formula  space group  functional  density of states at the Fermi level with spin-orbit coupling [per eV per atom]
Ba2Au6ZnBi  C2/m  r²SCAN  0.34